Relaxed structures from a DFT study of the reaction O-SnI3* + H2O → O-SnI2(OH)* + HI (co-reactant's ligand exchange; following O-H* + SnI4 → O-SnI3* + HI; the grafted Sn is bonded to one O and one OH of the surface) on hydroxylated bixbyite In2O3(111), with 3.4 bridging OH per nm²

They can include metastable forms and reference structures, such as a clean host or a free molecule. Learned potentials proposed many of the starting structures, and made any amorphous part.

A slab (H11I3In48O78Sn), relaxed in r2SCAN+rVV10 with the first 49 atoms held:
141
Lattice="14.3236 0 0 -7.1618 12.4046 0 0 0 25" pbc="T T F"
H 4.276 0.312 6.001
H 11.913 3.546 6
H 5.291 8.563 6
H 0.086 6.326 6.257
H -1.729 9.163 6.256
H 1.632 9.319 6.257
O 4.125 0.157 6.938
O 12.12 3.493 6.937
O 5.232 8.755 6.94
O -0.043 6.332 7.211
O 1.694 9.202 7.211
O -1.659 9.272 7.21
O 3.449 5.996 7.622
O -3.697 6.417 7.621
O 0.241 12.394 7.621
O 8.838 3.029 7.812
O 5.363 3.233 7.812
O 7.277 6.14 7.812
O 10.528 0.131 7.859
O 2.008 3.218 7.858
O 8.942 9.053 7.859
In -1.904 5.331 8.169
In 3.492 8.091 8.17
In -1.595 11.385 8.169
In 3.666 1.933 8.328
In 7.031 1.986 8.265
In 10.812 2.209 8.328
In 9.084 5.096 8.264
In 5.364 5.319 8.264
In 7 8.26 8.328
In -0.003 8.269 8.389
In 1.7 5.216 8.525
In -3.497 8.32 8.525
In 1.79 11.269 8.525
In 0.347 2.245 8.673
In -5.394 10.978 8.673
In 5.04 11.583 8.672
O 1.87 0.644 8.817
O 12.826 1.298 8.816
O 6.782 10.46 8.818
O -0.257 4.351 9.133
O 3.517 10.007 9.134
O -3.268 10.448 9.133
O 5.279 0.783 9.196
O 11.002 4.181 9.196
O 5.197 7.437 9.195
O -1.653 7.294 9.305
O 1.667 7.327 9.305
O -0.021 10.185 9.306
O 7.323 2.228 10.336
O 5.45 4.939 10.326
O 8.726 5.189 10.339
O 3.474 2.353 10.52
O 7.453 8.207 10.523
O 10.545 1.83 10.552
O 1.94 4.889 10.683
O -3.899 8.275 10.692
O 1.957 11.651 10.71
O 0.299 2.03 10.837
O -5.554 11.14 10.837
O 5.258 11.649 10.844
In 12.554 1.352 11.147
In 2.053 0.872 11.168
In 5.385 1.31 11.187
In 10.501 4.034 11.212
In 5.569 7.071 11.208
In 6.892 10.181 11.165
In 0.004 4.148 11.308
In -3.579 10.333 11.316
In 3.575 10.332 11.315
In 7.16 4.119 11.363
In 0.266 10.48 11.441
In 8.764 1.184 11.527
In 3.812 4.23 11.462
In 1.783 6.932 11.455
In 8.907 6.98 11.47
In -2.06 7.388 11.461
O -0.29 6.259 11.772
O 1.868 9.039 11.787
O -1.588 9.537 11.789
O -1.923 3.39 11.932
O 5.188 9.042 11.939
O -3.265 12.39 11.951
O 6.852 0.053 12.083
O 10.84 5.916 12.135
O 3.76 6.429 12.119
O 5.595 3.042 12.383
O 8.882 3.255 12.387
O 7.001 6.017 12.37
O 1.635 0.992 13.295
O 12.698 0.95 13.279
O 7.209 10.471 13.279
O 0.276 3.969 13.478
O 3.307 4.085 13.459
O 9.034 7.479 13.468
O -3.878 10.179 13.467
O 3.589 10.678 13.491
O 9.049 0.729 13.636
O 1.487 7.001 13.799
O -1.859 7.623 13.79
O 0.37 10.266 13.907
In -0.338 6.046 13.961
In 2.1 9.096 13.96
In -1.79 9.677 13.971
In -1.657 3.086 14.101
In 5.382 9.43 14.111
In -3.735 12.342 14.116
In 7.113 0.079 14.204
In -7.142 12.377 14.228
In 3.493 6.068 14.327
In 10.654 6.347 14.338
In 10.962 0.215 14.359
In 7.275 6.29 14.449
In 1.878 2.937 14.477
In 8.934 2.968 14.471
In 5.186 3.197 14.452
In 8.753 9.293 14.48
O 3.793 8.15 14.726
O -1.992 5.077 14.782
O -1.854 11.611 14.781
O 7.007 2.134 14.885
O 10.886 2.322 14.908
O 8.944 5.047 14.885
O 5.456 5.249 14.881
O 3.663 1.845 15.025
O 6.912 8.285 15.009
O -5.444 11.418 15.348
O 0.015 1.948 15.377
O 5.57 11.368 15.377
O 2.169 4.801 15.681
O -4.081 8.138 15.683
H -0.162 1.929 16.33
H -5.504 11.444 16.317
O 3.24 12.196 16.424
H 2.286 4.801 16.636
H -4.19 8.04 16.634
H 10.205 0.64 16.844
Sn 5.007 11.363 17.295
I 3.432 9.357 18.196
I 7.428 10.277 18.254
I 12.522 1.38 18.55

A slab (H11I3In48O78Sn), relaxed in r2SCAN+rVV10 with the first 49 atoms held:
141
Lattice="14.3236 0 0 -7.1618 12.4046 0 0 0 25" pbc="T T F"
H 4.276 0.312 6.001
H 11.913 3.546 6
H 5.291 8.563 6
H 0.086 6.326 6.257
H -1.729 9.163 6.256
H 1.632 9.319 6.257
O 4.125 0.157 6.938
O 12.12 3.493 6.937
O 5.232 8.755 6.94
O -0.043 6.332 7.211
O 1.694 9.202 7.211
O -1.659 9.272 7.21
O 3.449 5.996 7.622
O -3.697 6.417 7.621
O 0.241 12.394 7.621
O 8.838 3.029 7.812
O 5.363 3.233 7.812
O 7.277 6.14 7.812
O 10.528 0.131 7.859
O 2.008 3.218 7.858
O 8.942 9.053 7.859
In -1.904 5.331 8.169
In 3.492 8.091 8.17
In -1.595 11.385 8.169
In 3.666 1.933 8.328
In 7.031 1.986 8.265
In 10.812 2.209 8.328
In 9.084 5.096 8.264
In 5.364 5.319 8.264
In 7 8.26 8.328
In -0.003 8.269 8.389
In 1.7 5.216 8.525
In -3.497 8.32 8.525
In 1.79 11.269 8.525
In 0.347 2.245 8.673
In -5.394 10.978 8.673
In 5.04 11.583 8.672
O 1.87 0.644 8.817
O 12.826 1.298 8.816
O 6.782 10.46 8.818
O -0.257 4.351 9.133
O 3.517 10.007 9.134
O -3.268 10.448 9.133
O 5.279 0.783 9.196
O 11.002 4.181 9.196
O 5.197 7.437 9.195
O -1.653 7.294 9.305
O 1.667 7.327 9.305
O -0.021 10.185 9.306
O 7.324 2.227 10.338
O 5.451 4.939 10.327
O 8.726 5.187 10.341
O 3.474 2.354 10.52
O 7.454 8.206 10.524
O 10.544 1.83 10.553
O 1.942 4.889 10.683
O -3.898 8.275 10.693
O 1.955 11.653 10.71
O 0.3 2.03 10.836
O -5.554 11.14 10.838
O 5.258 11.648 10.841
In 12.554 1.351 11.149
In 2.053 0.872 11.168
In 5.383 1.313 11.185
In 10.5 4.031 11.215
In 5.57 7.071 11.208
In 6.892 10.182 11.164
In 0.004 4.149 11.306
In -3.579 10.334 11.316
In 3.575 10.334 11.313
In 7.161 4.117 11.368
In 0.263 10.483 11.436
In 8.766 1.186 11.532
In 3.812 4.231 11.463
In 1.782 6.931 11.454
In 8.908 6.979 11.47
In -2.06 7.387 11.462
O -0.289 6.261 11.771
O 1.861 9.041 11.783
O -1.586 9.539 11.794
O -1.921 3.391 11.928
O 5.188 9.043 11.937
O -3.265 12.39 11.951
O 6.848 0.051 12.079
O 10.839 5.915 12.135
O 3.76 6.434 12.121
O 5.593 3.042 12.383
O 8.883 3.251 12.395
O 7.001 6.017 12.371
O 12.695 0.943 13.274
O 1.636 0.993 13.295
O 7.207 10.473 13.28
O 0.279 3.971 13.474
O 3.308 4.091 13.462
O 9.033 7.477 13.469
O -3.88 10.18 13.468
O 3.589 10.679 13.483
O 9.039 0.721 13.643
O 1.487 7.001 13.797
O -1.859 7.622 13.792
In 2.099 9.093 13.948
O 0.373 10.269 13.936
In -0.338 6.044 13.96
In -1.792 9.676 13.976
In -1.653 3.082 14.095
In 5.381 9.437 14.105
In -3.74 12.343 14.116
In 7.096 0.091 14.196
In -7.144 12.383 14.229
In 3.494 6.075 14.332
In 10.654 6.343 14.339
In 10.952 0.213 14.376
In 7.278 6.29 14.449
In 1.879 2.942 14.48
In 8.94 2.958 14.487
In 5.184 3.203 14.453
In 8.751 9.293 14.48
O 3.792 8.159 14.732
O -1.992 5.074 14.779
O -1.861 11.611 14.784
O 7.001 2.139 14.882
O 10.895 2.31 14.888
O 8.945 5.044 14.886
O 5.456 5.254 14.883
O 3.662 1.847 15.025
O 6.908 8.288 15.005
O 0.018 1.954 15.371
O -5.448 11.419 15.351
O 5.566 11.397 15.382
O 2.17 4.808 15.684
O -4.081 8.138 15.683
H -0.174 1.927 16.322
H -5.507 11.447 16.32
O 3.195 12.074 16.414
H 2.283 4.808 16.639
H -4.189 8.039 16.633
H 2.46 11.478 16.599
Sn 4.985 11.333 17.296
I 7.396 10.225 18.242
I 3.412 9.312 18.257
I 12.47 1.366 18.467

A slab (H11I3In48O78Sn), relaxed in r2SCAN+rVV10 with the first 49 atoms held:
141
Lattice="14.3236 0 0 -7.1618 12.4046 0 0 0 25" pbc="T T F"
H 4.276 0.312 6.001
H 11.913 3.546 6
H 5.291 8.563 6
H 0.086 6.326 6.257
H -1.729 9.163 6.256
H 1.632 9.319 6.257
O 4.125 0.157 6.938
O 12.12 3.493 6.937
O 5.232 8.755 6.94
O -0.043 6.332 7.211
O 1.694 9.202 7.21
O -1.659 9.272 7.21
O 3.449 5.996 7.622
O -3.696 6.416 7.621
O 0.241 12.394 7.621
O 8.838 3.029 7.812
O 5.363 3.233 7.812
O 7.277 6.14 7.812
O 10.528 0.13 7.859
O 2.008 3.218 7.858
O 8.942 9.052 7.859
In -1.904 5.331 8.169
In 3.492 8.091 8.17
In -1.595 11.385 8.169
In 3.666 1.933 8.328
In 7.031 1.986 8.265
In 10.812 2.209 8.328
In 9.084 5.096 8.264
In 5.364 5.319 8.264
In 7 8.26 8.328
In -0.003 8.269 8.389
In 1.7 5.216 8.525
In -3.497 8.32 8.525
In 1.79 11.269 8.525
In 0.347 2.245 8.673
In -5.394 10.978 8.673
In 5.04 11.583 8.672
O 1.87 0.644 8.817
O 12.826 1.298 8.816
O 6.782 10.46 8.818
O -0.257 4.351 9.133
O 3.517 10.007 9.134
O -3.268 10.448 9.133
O 5.279 0.783 9.196
O 11.002 4.181 9.196
O 5.198 7.437 9.195
O -1.653 7.294 9.305
O 1.667 7.327 9.305
O -0.021 10.185 9.306
O 7.324 2.228 10.336
O 5.45 4.939 10.326
O 8.726 5.189 10.339
O 3.474 2.353 10.52
O 7.453 8.207 10.523
O 10.545 1.83 10.552
O 1.94 4.889 10.683
O -3.899 8.275 10.692
O 1.957 11.651 10.71
O 0.299 2.03 10.837
O -5.554 11.14 10.837
O 5.258 11.65 10.844
In 12.554 1.352 11.147
In 2.053 0.872 11.168
In 5.385 1.31 11.187
In 10.501 4.034 11.212
In 5.568 7.071 11.208
In 6.892 10.181 11.165
In 0.004 4.149 11.308
In -3.579 10.333 11.315
In 3.575 10.332 11.315
In 7.16 4.119 11.363
In 0.266 10.48 11.443
In 8.764 1.184 11.526
In 3.812 4.23 11.461
In 1.783 6.932 11.455
In 8.907 6.98 11.469
In -2.06 7.388 11.461
O -0.29 6.26 11.772
O 1.868 9.038 11.787
O -1.589 9.537 11.789
O -1.923 3.39 11.932
O 5.188 9.043 11.94
O -3.265 12.39 11.951
O 6.852 0.054 12.083
O 10.84 5.915 12.135
O 3.76 6.429 12.118
O 5.595 3.041 12.382
O 8.882 3.255 12.386
O 7.001 6.017 12.37
O 1.635 0.991 13.296
O 12.698 0.95 13.279
O 7.21 10.47 13.279
O 0.277 3.97 13.478
O 3.307 4.085 13.458
O 9.034 7.479 13.467
O -3.879 10.18 13.468
O 3.588 10.678 13.491
O 9.049 0.73 13.636
O 1.486 7.001 13.799
O -1.859 7.623 13.79
O 0.371 10.266 13.905
In -0.338 6.047 13.961
In 2.1 9.095 13.96
In -1.791 9.677 13.971
In -1.657 3.087 14.101
In 5.383 9.429 14.111
In -3.735 12.341 14.116
In 7.113 0.079 14.204
In -7.142 12.377 14.229
In 3.493 6.068 14.327
In 10.654 6.347 14.338
In 10.963 0.215 14.356
In 7.275 6.289 14.448
In 1.878 2.937 14.477
In 8.933 2.968 14.47
In 5.186 3.196 14.452
In 8.753 9.292 14.48
O 3.794 8.149 14.724
O -1.992 5.078 14.782
O -1.854 11.611 14.781
O 7.007 2.134 14.884
O 10.886 2.324 14.908
O 8.944 5.047 14.885
O 5.457 5.248 14.88
O 3.662 1.845 15.026
O 6.913 8.284 15.008
O 0.015 1.948 15.376
O -5.445 11.418 15.351
O 5.571 11.366 15.376
O 2.171 4.802 15.682
O -4.081 8.138 15.683
H -0.162 1.928 16.329
H -5.504 11.444 16.32
O 3.252 12.226 16.43
H 2.29 4.802 16.636
H -4.192 8.039 16.633
H 10.255 0.688 16.829
Sn 5.006 11.362 17.293
I 3.399 9.37 18.167
I 7.412 10.242 18.246
I 12.555 1.369 18.561

A slab (H13I3In48O79Sn), relaxed in r2SCAN+rVV10 with the first 49 atoms held:
144
Lattice="14.3236 0 0 -7.1618 12.4046 0 0 0 27.5" pbc="T T F"
H 4.276 0.312 6.001
H 11.913 3.546 6
H 5.291 8.563 6
H 0.086 6.326 6.257
H -1.729 9.163 6.256
H 1.632 9.319 6.257
O 4.125 0.157 6.938
O 12.12 3.493 6.937
O 5.232 8.755 6.94
O -0.043 6.332 7.211
O 1.694 9.202 7.21
O -1.659 9.272 7.21
O 3.449 5.996 7.622
O -3.696 6.416 7.621
O 0.241 12.394 7.621
O 8.838 3.029 7.812
O 5.363 3.233 7.812
O 7.277 6.14 7.812
O 10.528 0.13 7.859
O 2.008 3.218 7.858
O 8.942 9.052 7.859
In -1.904 5.331 8.169
In 3.492 8.091 8.17
In -1.595 11.385 8.169
In 3.666 1.933 8.328
In 7.031 1.986 8.265
In 10.812 2.209 8.328
In 9.084 5.096 8.264
In 5.364 5.319 8.264
In 7 8.26 8.328
In -0.003 8.269 8.389
In 1.7 5.216 8.525
In -3.497 8.32 8.525
In 1.79 11.269 8.525
In 0.347 2.245 8.673
In -5.394 10.978 8.673
In 5.04 11.583 8.672
O 1.87 0.644 8.817
O 12.826 1.298 8.816
O 6.782 10.46 8.818
O -0.257 4.351 9.133
O 3.517 10.007 9.134
O -3.268 10.448 9.133
O 5.279 0.783 9.196
O 11.002 4.181 9.196
O 5.198 7.437 9.195
O -1.653 7.294 9.305
O 1.667 7.327 9.305
O -0.021 10.185 9.306
O 7.328 2.222 10.337
O 5.454 4.941 10.324
O 8.725 5.188 10.337
O 3.478 2.35 10.518
O 7.45 8.209 10.526
O 10.543 1.83 10.555
O 1.944 4.886 10.682
O -3.905 8.27 10.686
O 1.955 11.649 10.714
O 0.301 2.031 10.837
O -5.56 11.141 10.838
O 5.254 11.651 10.847
In 12.555 1.358 11.137
In 2.059 0.873 11.162
In 5.4 1.296 11.196
In 10.5 4.034 11.211
In 5.57 7.07 11.207
In 6.889 10.183 11.165
In 0.007 4.15 11.307
In -3.585 10.33 11.31
In 3.573 10.329 11.311
In 7.161 4.116 11.359
In 8.761 1.18 11.54
In 3.817 4.225 11.458
In 1.788 6.929 11.45
In 8.905 6.978 11.468
In -2.062 7.389 11.456
In 0.263 10.484 11.461
O -0.288 6.261 11.769
O 1.882 9.031 11.778
O -1.6 9.536 11.776
O -1.921 3.394 11.933
O 5.187 9.043 11.942
O -3.265 12.385 11.942
O 6.866 0.061 12.128
O 10.84 5.915 12.135
O 3.764 6.426 12.118
O 5.593 3.043 12.373
O 8.885 3.261 12.387
O 7.001 6.014 12.369
O 1.646 0.994 13.292
O 12.713 0.963 13.27
O 7.196 10.477 13.285
O 0.283 3.973 13.477
O 3.314 4.085 13.457
O 9.029 7.476 13.467
O -3.896 10.177 13.457
O 3.591 10.675 13.505
O 9.079 0.746 13.639
O 1.492 6.989 13.797
O -1.865 7.623 13.786
O 0.363 10.234 13.846
In 2.093 9.08 13.95
In -0.339 6.052 13.956
In -1.8 9.678 13.96
In -1.647 3.098 14.098
In 5.378 9.424 14.11
In -3.725 12.342 14.107
In -7.129 12.385 14.221
In 7.156 0.048 14.289
In 10.987 0.222 14.32
In 3.499 6.065 14.324
In 10.656 6.349 14.335
In 5.198 3.198 14.443
In 7.279 6.287 14.446
In 1.889 2.94 14.476
In 8.938 2.97 14.467
In 8.75 9.292 14.474
O 3.79 8.148 14.729
O -1.987 5.083 14.786
O -1.87 11.599 14.773
O 7.012 2.162 14.892
O 10.905 2.334 14.935
O 8.953 5.05 14.892
O 5.459 5.254 14.883
O 3.671 1.847 15.028
O 6.91 8.286 15.008
O 0.025 1.952 15.373
O -5.45 11.418 15.356
O 5.562 11.409 15.383
O 2.177 4.799 15.687
O -4.085 8.141 15.682
H -0.137 1.937 16.329
H -5.497 11.449 16.324
O 0.719 12.011 16.398
O 10.499 0.083 16.508
H 10.616 1.041 16.648
H 2.316 4.787 16.638
H -4.194 8.039 16.632
H 1.686 12.169 16.563
H 7.396 0.18 17.002
Sn 5.056 11.435 17.308
I 3.274 9.546 18.066
I 7.364 10.145 18.242
I 12.754 1.386 18.627

A slab (H13I3In48O79Sn), relaxed in r2SCAN+rVV10 with the first 49 atoms held:
144
Lattice="14.3236 0 0 -7.1618 12.4046 0 0 0 27.5" pbc="T T F"
H 4.276 0.312 6.001
H 11.913 3.546 6
H 5.291 8.563 6
H 0.086 6.326 6.257
H -1.729 9.163 6.256
H 1.632 9.319 6.257
O 4.125 0.157 6.938
O 12.12 3.493 6.937
O 5.232 8.755 6.94
O -0.043 6.332 7.211
O 1.694 9.202 7.21
O -1.659 9.272 7.21
O 3.449 5.996 7.622
O -3.696 6.416 7.621
O 0.241 12.394 7.621
O 8.838 3.029 7.812
O 5.363 3.233 7.812
O 7.277 6.14 7.812
O 10.528 0.13 7.859
O 2.008 3.218 7.858
O 8.942 9.052 7.859
In -1.904 5.331 8.169
In 3.492 8.091 8.17
In -1.595 11.385 8.169
In 3.666 1.933 8.328
In 7.031 1.986 8.265
In 10.812 2.209 8.328
In 9.084 5.096 8.264
In 5.364 5.319 8.264
In 7 8.26 8.328
In -0.003 8.269 8.389
In 1.7 5.216 8.525
In -3.497 8.32 8.525
In 1.79 11.269 8.525
In 0.347 2.245 8.673
In -5.394 10.978 8.673
In 5.04 11.583 8.672
O 1.87 0.644 8.817
O 12.826 1.298 8.816
O 6.782 10.46 8.818
O -0.257 4.351 9.133
O 3.517 10.007 9.134
O -3.268 10.448 9.133
O 5.279 0.783 9.196
O 11.002 4.181 9.196
O 5.198 7.437 9.195
O -1.653 7.294 9.305
O 1.667 7.327 9.305
O -0.021 10.185 9.306
O 7.322 2.223 10.34
O 5.449 4.938 10.327
O 8.725 5.188 10.338
O 3.478 2.353 10.524
O 7.454 8.208 10.522
O 10.543 1.831 10.556
O 1.942 4.89 10.684
O -3.9 8.272 10.689
O 1.95 11.653 10.708
O 0.3 2.03 10.837
O -5.555 11.142 10.836
O 5.259 11.651 10.84
In 2.054 0.874 11.17
In 5.391 1.304 11.193
In 12.554 1.351 11.15
In 10.502 4.033 11.212
In 5.57 7.072 11.209
In 6.892 10.183 11.164
In 0.005 4.148 11.308
In -3.582 10.332 11.31
In 3.575 10.332 11.306
In 7.16 4.12 11.362
In 0.262 10.476 11.441
In 8.761 1.184 11.535
In 3.812 4.231 11.463
In 1.783 6.934 11.455
In 8.907 6.979 11.469
In -2.06 7.385 11.458
O -0.288 6.259 11.773
O 1.865 9.039 11.783
O -1.594 9.535 11.788
O -1.921 3.39 11.933
O 5.192 9.041 11.937
O -3.266 12.39 11.95
O 6.851 0.046 12.107
O 10.838 5.915 12.134
O 3.761 6.433 12.122
O 5.603 3.038 12.39
O 8.881 3.264 12.389
O 7.002 6.017 12.371
O 12.699 0.947 13.281
O 1.639 0.997 13.302
O 7.206 10.48 13.277
O 0.282 3.967 13.479
O 3.31 4.093 13.463
O 9.032 7.483 13.467
O -3.888 10.18 13.456
O 3.589 10.688 13.455
O 9.037 0.756 13.642
O 1.491 7.006 13.802
O -1.861 7.616 13.787
O 0.359 10.236 13.906
In -0.333 6.045 13.961
In 2.109 9.108 13.958
In -1.813 9.668 13.968
In -1.652 3.083 14.101
In 5.38 9.445 14.105
In -3.733 12.345 14.112
In 7.152 0.009 14.237
In -7.145 12.381 14.239
In 3.491 6.086 14.331
In -3.665 6.352 14.336
In 10.95 0.215 14.359
In 5.181 3.226 14.449
In 7.278 6.302 14.448
In 1.883 2.939 14.482
In 8.953 2.987 14.47
In 8.749 9.3 14.474
O 3.794 8.171 14.742
O -1.989 5.075 14.78
O -1.869 11.597 14.795
O 10.893 2.314 14.902
O 8.952 5.064 14.891
O 5.452 5.276 14.884
O 3.677 1.85 15.032
O 7.008 2.204 14.95
O 6.911 8.297 15.009
O -5.442 11.421 15.346
O 0.019 1.951 15.383
O 5.563 11.373 15.384
O 2.175 4.804 15.683
O -4.068 8.157 15.676
H 7.265 1.231 16.265
H -0.175 1.926 16.333
H -5.519 11.445 16.315
O 3.163 11.828 16.267
O 7.557 0.301 16.538
H 2.269 4.818 16.639
H -4.186 8.056 16.625
H 2.4 12.189 16.741
H -0.358 12.303 16.988
Sn 4.935 11.306 17.287
I 7.431 10.392 18.27
I 12.248 1.38 18.424
I 3.513 9.293 18.428

A slab (H13I3In48O79Sn), relaxed in r2SCAN+rVV10 with the first 49 atoms held:
144
Lattice="14.3236 0 0 -7.1618 12.4046 0 0 0 27.5" pbc="T T F"
H 4.276 0.312 6.001
H 11.913 3.546 6
H 5.291 8.563 6
H 0.086 6.326 6.257
H -1.729 9.163 6.256
H 1.632 9.319 6.257
O 4.125 0.157 6.938
O 12.12 3.493 6.937
O 5.232 8.755 6.94
O -0.043 6.332 7.211
O 1.694 9.202 7.21
O -1.659 9.272 7.21
O 3.449 5.996 7.622
O -3.696 6.416 7.621
O 0.241 12.394 7.621
O 8.838 3.029 7.812
O 5.363 3.233 7.812
O 7.277 6.14 7.812
O 10.528 0.13 7.859
O 2.008 3.218 7.858
O 8.942 9.052 7.859
In -1.904 5.331 8.169
In 3.492 8.091 8.17
In -1.595 11.385 8.169
In 3.666 1.933 8.328
In 7.031 1.986 8.265
In 10.812 2.209 8.328
In 9.084 5.096 8.264
In 5.364 5.319 8.264
In 7 8.26 8.328
In -0.003 8.269 8.389
In 1.7 5.216 8.525
In -3.497 8.32 8.525
In 1.79 11.269 8.525
In 0.347 2.245 8.673
In -5.394 10.978 8.673
In 5.04 11.583 8.672
O 1.87 0.644 8.817
O 12.826 1.298 8.816
O 6.782 10.46 8.818
O -0.257 4.351 9.133
O 3.517 10.007 9.134
O -3.268 10.448 9.133
O 5.279 0.783 9.196
O 11.002 4.181 9.196
O 5.198 7.437 9.195
O -1.653 7.294 9.305
O 1.667 7.327 9.305
O -0.021 10.185 9.306
O 7.327 2.22 10.34
O 5.453 4.942 10.326
O 8.725 5.188 10.338
O 3.479 2.353 10.518
O 7.452 8.207 10.525
O 10.542 1.829 10.556
O 1.943 4.886 10.682
O -3.901 8.27 10.688
O 1.954 11.652 10.714
O 0.298 2.029 10.836
O -5.559 11.141 10.836
O 5.256 11.65 10.843
In 12.551 1.353 11.147
In 2.057 0.874 11.159
In 5.399 1.298 11.196
In 10.501 4.033 11.212
In 5.57 7.071 11.208
In 6.89 10.182 11.163
In 0.005 4.146 11.307
In -3.581 10.33 11.309
In 3.575 10.334 11.312
In 7.161 4.117 11.363
In 1.783 6.927 11.447
In 0.259 10.492 11.45
In 8.762 1.181 11.547
In 3.816 4.227 11.459
In 8.906 6.978 11.469
In -2.061 7.387 11.458
O -0.29 6.257 11.767
O 1.867 9.038 11.772
O -1.589 9.534 11.785
O -1.923 3.391 11.935
O 5.186 9.042 11.942
O -3.266 12.387 11.937
O 6.862 0.056 12.13
O 10.837 5.916 12.135
O 3.761 6.437 12.12
O 5.594 3.043 12.377
O 8.885 3.263 12.391
O 7.001 6.016 12.373
O 1.645 1.003 13.288
O 12.703 0.95 13.278
O 7.198 10.477 13.28
O -3.89 10.171 13.446
O 0.281 3.968 13.476
O 3.313 4.097 13.458
O 9.025 7.477 13.47
O 3.598 10.678 13.495
O 9.06 0.744 13.647
O 1.491 6.987 13.788
O -1.859 7.617 13.786
In 2.095 9.074 13.927
O 0.373 10.239 13.914
In -0.34 6.041 13.955
In -1.803 9.673 13.967
In -1.651 3.082 14.102
In 5.382 9.435 14.11
In -3.728 12.348 14.101
In -7.127 12.389 14.221
In 7.148 0.044 14.292
In 3.496 6.077 14.327
In -3.667 6.35 14.336
In 10.967 0.217 14.366
In 5.191 3.219 14.444
In 7.281 6.299 14.45
In 1.889 2.944 14.477
In 8.951 2.976 14.473
In 8.755 9.3 14.468
O 3.784 8.167 14.745
O -1.992 5.072 14.781
O -1.876 11.601 14.754
O 7.008 2.202 14.916
O 10.9 2.302 14.925
O 8.955 5.057 14.893
O 5.455 5.276 14.884
O 3.673 1.855 15.02
O 6.914 8.302 15.023
O -5.433 11.42 15.332
O 0.031 1.957 15.378
O 5.6 11.42 15.402
O 2.174 4.808 15.684
O -4.073 8.151 15.672
H -0.149 1.944 16.33
H 2.748 11.02 16.3
H -5.485 11.475 16.301
O 3.147 11.899 16.381
O 7.703 0.128 16.517
H 7.42 1.061 16.555
H 2.299 4.801 16.638
H -4.16 8.065 16.627
H 8.675 0.115 16.666
Sn 5.067 11.419 17.323
I 3.732 9.264 18.31
I 12.162 1.521 18.363
I 7.555 10.687 18.398

A slab (H13I3In48O79Sn), relaxed in r2SCAN+rVV10 with the first 49 atoms held:
144
Lattice="14.3236 0 0 -7.1618 12.4046 0 0 0 27.5" pbc="T T F"
H 4.276 0.312 6.001
H 11.913 3.546 6
H 5.291 8.563 6
H 0.086 6.326 6.257
H -1.729 9.163 6.256
H 1.632 9.319 6.257
O 4.125 0.157 6.938
O 12.12 3.493 6.937
O 5.232 8.755 6.94
O -0.043 6.332 7.211
O 1.694 9.202 7.21
O -1.659 9.272 7.21
O 3.449 5.996 7.622
O -3.696 6.416 7.621
O 0.241 12.394 7.621
O 8.838 3.029 7.812
O 5.363 3.233 7.812
O 7.277 6.14 7.812
O 10.528 0.13 7.859
O 2.008 3.218 7.858
O 8.942 9.052 7.859
In -1.904 5.331 8.169
In 3.492 8.091 8.17
In -1.595 11.385 8.169
In 3.666 1.933 8.328
In 7.031 1.986 8.265
In 10.812 2.209 8.328
In 9.084 5.096 8.264
In 5.364 5.319 8.264
In 7 8.26 8.328
In -0.003 8.269 8.389
In 1.7 5.216 8.525
In -3.497 8.32 8.525
In 1.79 11.269 8.525
In 0.347 2.245 8.673
In -5.394 10.978 8.673
In 5.04 11.583 8.672
O 1.87 0.644 8.817
O 12.826 1.298 8.816
O 6.782 10.46 8.818
O -0.257 4.351 9.133
O 3.517 10.007 9.134
O -3.268 10.448 9.133
O 5.279 0.783 9.196
O 11.002 4.181 9.196
O 5.198 7.437 9.195
O -1.653 7.294 9.305
O 1.667 7.327 9.305
O -0.021 10.185 9.306
O 7.328 2.222 10.337
O 5.453 4.941 10.324
O 8.726 5.188 10.338
O 3.477 2.35 10.519
O 7.449 8.209 10.526
O 10.544 1.83 10.555
O 1.944 4.886 10.682
O -3.906 8.27 10.686
O 1.956 11.649 10.715
O 0.301 2.031 10.837
O -5.56 11.141 10.837
O 5.255 11.651 10.847
In 12.556 1.357 11.138
In 2.058 0.873 11.162
In 5.4 1.296 11.196
In 10.502 4.034 11.212
In 5.569 7.07 11.208
In 6.889 10.183 11.165
In 0.008 4.151 11.307
In -3.584 10.329 11.31
In 3.573 10.33 11.312
In 7.161 4.116 11.359
In 1.789 6.928 11.45
In 8.761 1.18 11.54
In 3.817 4.224 11.458
In 8.904 6.978 11.467
In -2.062 7.389 11.456
In 0.264 10.484 11.463
O -0.288 6.261 11.769
O 1.886 9.03 11.777
O -1.601 9.536 11.776
O -1.92 3.394 11.934
O 5.187 9.044 11.943
O -3.265 12.385 11.943
O 6.866 0.062 12.128
O 10.841 5.915 12.135
O 3.765 6.426 12.12
O 5.593 3.044 12.373
O 8.886 3.261 12.388
O 7.001 6.014 12.368
O 1.646 0.994 13.294
O 12.714 0.962 13.272
O 7.198 10.476 13.286
O 0.283 3.972 13.479
O 3.314 4.084 13.457
O 9.029 7.476 13.466
O -3.893 10.177 13.458
O 3.592 10.676 13.507
O 9.08 0.745 13.639
O 1.491 6.989 13.797
O -1.864 7.624 13.786
O 0.363 10.234 13.835
In 2.093 9.08 13.949
In -0.34 6.053 13.956
In -1.798 9.679 13.959
In -1.646 3.099 14.099
In 5.378 9.424 14.111
In -3.724 12.342 14.108
In -7.127 12.386 14.223
In 7.155 0.051 14.288
In 10.987 0.222 14.321
In 3.499 6.065 14.325
In 10.655 6.349 14.335
In 5.199 3.199 14.443
In 7.28 6.287 14.445
In 1.889 2.939 14.477
In 8.94 2.97 14.468
In 8.751 9.292 14.475
O 3.789 8.15 14.733
O -1.987 5.084 14.787
O -1.868 11.598 14.777
O 7.013 2.161 14.889
O 10.905 2.333 14.935
O 8.953 5.05 14.891
O 5.46 5.254 14.883
O 3.672 1.846 15.028
O 6.911 8.285 15.008
O 0.026 1.951 15.377
O -5.448 11.419 15.357
O 5.567 11.405 15.385
O 2.181 4.8 15.688
O -4.087 8.137 15.685
H -0.134 1.937 16.333
H -5.495 11.45 16.324
O 0.731 11.965 16.383
O 10.502 0.078 16.51
H 2.319 4.791 16.64
H -4.205 8.032 16.633
H 1.69 12.149 16.565
H 10.617 1.035 16.657
H 7.379 0.055 17.03
Sn 5.06 11.43 17.311
I 3.285 9.547 18.091
I 7.375 10.141 18.24
I 12.757 1.374 18.639
